HSE06+D3(BJ) gives Sn₂InCuP₄ [I4̄] a calculated lowest direct band-gap energy E_dir of 1.058 eV. DFT-HSE06 gives AlB₃N₄ [P4̄3m] a calculated lowest direct band-gap energy E_dir of 4.957 eV.